DFT results

Compound, Symmetry, System, Theory, Remark, Result
In₂TeSe, R3m, -, PBE+D3, without LO-TO splitting, highest optical phonon frequency at Γ 209 cm⁻¹
InGaSe₂, -, isolated sheet, PBEsol, doubtful, ionisation energy 6.1 eV